Computed values

compound & system & functional & remark & stable charge state q at E$_F$ = E$_V$ (GaN) [e] & most stable defect charge when the Fermi energy is at the bottom of the GaN conduction band [e] \\
\hline
N vacancy close to the GaN(1$\bar{1}$00)/SiO$_2$ interface & 0.5 Å into the GaN from interface 1 & HISS & one site in one model; shallow levels aren't counted; the defect moves or rebonds away from this site; includes a wider rearrangement of the stack; the carrier is trapped on other atoms nearby & 3 & -1 \\